{"compound": "Fe3Pt2", "system": "film with its surfaces parallel to the (001) planes, film thickness ~9 Å, {100}-oriented with respect to the parent cubic axes, Mn in place of the outermost Fe", "method": "PBEsol", "magnetic moment per atom [μB per atom]": 2.31}
{"compound": "K2V2HF3Cl4", "space_group": "Fmmm, No. 69", "method": "PBEsol", "magnetic moment per atom [μB per atom]": 0.33}
{"compound": "MgSc2Co", "space_group": "P4/mmm, No. 123", "method": "HSE06", "magnetic moment per atom [μB per atom]": 0.27}
{"compound": "MgLa2FeS6", "space_group": "R-3, No. 148", "method": "rMS-RPBEl", "magnetic moment per atom [μB per atom]": 0.19}
{"compound": "Ti2Pd2Sn", "space_group": "R-3m, No. 166", "method": "r²SCAN+D3(BJ)-ATM", "magnetic moment per atom [μB per atom]": 0.42}
{"compound": "TiFeP", "space_group": "P-62m, No. 189", "system": "(10-10) face, 5.1 Å thick film", "method": "r2SCAN", "magnetic moment per atom [μB per atom]": 0.66}
{"compound": "MnRu5Al4", "space_group": "P4/mmm, No. 123", "method": "PBEsol", "magnetic moment per atom [μB per atom]": 0.22}
{"compound": "Zr2V3IrGa2", "space_group": "Imm2, No. 44", "method": "mBEEF", "magnetic moment per atom [μB per atom]": 0.72}
{"compound": "CsNiCl3-type rubidium cobalt trichloride", "system": "(11-20) face, 10.4 Å thick film", "method": "r²SCAN+rVV10", "magnetic moment per atom [μB per atom]": 0.60}
{"compound": "MnRh5In4", "space_group": "P4/mmm", "method": "PBEsol", "magnetic moment per atom [μB per atom]": 0.45}
{"compound": "NaNdSe2", "space_group": "R-3m, No. 166", "system": "(11-20) face, 6.3 Å thick film", "method": "PBEsol", "magnetic moment per atom [μB per atom]": 0.75}
{"compound": "Pt3Ni7", "space_group": "Pmm2, No. 25", "system": "(110) face, 8.4 Å thick film", "method": "HISS", "remark": "doubtful: the cells may be in different spin or electronic states, so their differences needn't come from the stated change", "magnetic moment per atom [μB per atom]": 0.78}
{"compound": "MoMnAs", "space_group": "F-43m, No. 216", "system": "(110) face, 11.9 Å thick film", "method": "TASK", "remark": "doubtful", "magnetic moment per atom [μB per atom]": 0.22}
{"compound": "UNi2As2", "space_group": "P4/nmm", "system": "(100) surface, 4.1 Å film", "method": "PBEsol", "magnetic moment per atom [μB per atom]": 0.30}
{"compound": "U2RuC2", "space_group": "I4/mmm, No. 139", "system": "(001) face, 12.3 Å thick film", "method": "PBEsol", "remark": "doubtful", "magnetic moment per atom [μB per atom]": 0.28}
{"compound": "CaMnRhP2", "space_group": "I-4m2, No. 119", "system": "(100) face, 3.9 Å thick film", "method": "PBEsol", "magnetic moment per atom [μB per atom]": 0.74}
{"compound": "SrLaNiO4", "space_group": "I4mm, No. 107", "method": "AM05", "magnetic moment per atom [μB per atom]": 0.03}
{"compound": "Co2Ag3Cu", "space_group": "P3m1, No. 156", "method": "HSE06", "magnetic moment per atom [μB per atom]": 0.66}
{"compound": "PtCo5Al6", "space_group": "Cmmm", "method": "HISS", "magnetic moment per atom [μB per atom]": 0.43}
{"compound": "CoPd4Ni3", "space_group": "P3m1, No. 156", "system": "(11-20) face, 5.3 Å thick film", "method": "HSE06", "magnetic moment per atom [μB per atom]": 0.78}
{"compound": "La2CoAlO6", "space_group": "R-3, No. 148", "system": "(11-20) face, 5.4 Å thick film", "method": "EV93", "magnetic moment per atom [μB per atom]": 0.20}
{"compound": "vanadium monoxide (VO)", "space_group": "P4/nmm, No. 129", "system": "(001) face, 8.9 Å thick film", "method": "mBEEF", "magnetic moment per atom [μB per atom]": 0.82}
{"compound": "SrNi2ZnF8", "space_group": "Cmmm", "system": "(010) surface, 10.5 Å film", "method": "WC", "magnetic moment per atom [μB per atom]": 0.33}
{"compound": "Pt2Fe2NiSi2", "space_group": "Cm, No. 8", "method": "r2SCAN", "magnetic moment per atom [μB per atom]": 0.83}